Computed values

At the r²SCAN+rVV10 level, cubic ScAs (100) deposited on L-Mg2NF (001) shows a closest atomic contact across the interface of 2.15 Å and an interface dipole Δ of 1.03 eV.